First-principles data

formula	symmetry	method	remark	mixing energy relative to GaSb and GaBi in the F-43m structure [meV atom⁻¹]
Ga4Bi3Sb	P-43m, no. 215	WC	doubtful: it includes the strain energy of another functional's geometry	5.361